crystal; case; method; remark; result
W(CH₃)₆/SiH₂Cl₂ thermal ALD of WSi₂ (W(CH₃)₆ dosed first) on Si-terminated t-WSi₂(112) (t = tetragonal); doses: 10 Pa for 2 s then 100 Pa for 10 s, with 5 s purges; a mean-field microkinetic model on r²SCAN+rVV10//rev-vdW-DF2 (worse than guessing on published processes); "this model missed its lab check; growth from the precursor alone may be false; the model has no sink for the precursor's carbon, so any that stays limits growth; some by-products' volatility is assumed; saturation is unsure, as dense layers rebuild the surface; self-limited growth, off the film's composition, with solid C favoured; the precursor alone deposits more if its residues can form a compound; growth that counts as self-limited may still rise with the dose"; "net Si growth per cycle (400 °C) 0.059 atoms/nm²; net W growth per cycle (400 °C) 3.0 atoms/nm²"
TaSi₂ thermal ALD recipe (pulse 1: TaCp(CO)4, pulse 2: SiH₃N(CH₃)₂, substrate: Si-terminated TaSi₂(101̄2)); doses: 10 Pa for 2 s then 100 Pa for 10 s, with 5 s purges; a mean-field microkinetic model on RPBE//rev-vdW-DF2 (worse than guessing on published processes); "this model missed its lab check; the model has no sink for the precursor's carbon, so any that stays limits growth; saturation is unsure, as dense layers rebuild the surface; no growth of TaSi2; that may be false, as this functional puts deposition too far uphill"; "net Si growth per cycle (400 °C) 0.00 atoms/nm²; net Ta growth per cycle (400 °C) 0.00 atoms/nm²"